[r²SCAN+rVV10//rev-vdW-DF2] the reaction (Cp)* → cyclo[CCHCHCHCH]* + H* on Ru(10-11) (remark: not checked against measurements): reaction energy E_rxn, non-interacting separate adsorbates = -0.04 eV